Calculations on an individual Sn atom on an uncovered RuAl(110) substrate with rev-vdW-DF2 (remark: the same calculation in r2SCAN+rVV10 missed its lab check on metal adatoms) yield an adsorption energy from the free atom (negative if bound) of -4.464 eV.

With optB88-vdW//rev-vdW-DF2, we obtain for the reaction Ir(acac)3* → Ir(acac)2* + acac* on Ir(111) precovered with 3.7 CO per nm² (1.61 nm² cell, acac: acetylacetonate) (remark: the same calculation in rev-vdW-DF2 missed its lab check on clean surfaces' barriers; any barrier to entering the layer is left out; DFT didn't follow the whole path) an energy of the transition state relative to the gas-phase reactant of -0.41 eV.

Calculations on a Re-on-Al substitution in AlN (charge -1, spin 5/2, about C3v symmetry, nucleus: Al with 4 N at 1.89 Å, 5.14 Å from the atom with the most spin) with PBEsol on HSE06 geometries yield a quadrupole coupling eQVzz/h of ²⁷Al of 0.72 MHz and a net spin on the atom (in its Voronoi cell) of 0.005 electrons.

Calculations on a Zn atom (bonded to 4 O; 3.50 Å from the defect) at an O vacancy (charge 0; the missing O was bonded to 3 In; nearest metals In at 1.5 Å, In at 2.2 Å, In at 2.6 Å, In at 3.5 Å and Zn at 3.5 Å) in amorphous mixed oxide of indium, gallium and zinc in the atomic proportions 5:1:6 with r2SCAN (remark: not checked against measurements; a learned potential made the glass; includes a lasting rearrangement of the glass; with the core hole its sign may differ) yield an initial-state Zn 1s binding-energy shift (relative to its element's mean in the defect-free film) of 0.13 eV and an initial-state Zn 1s binding-energy shift (relative to the same atom without the defect) of 0.30 eV.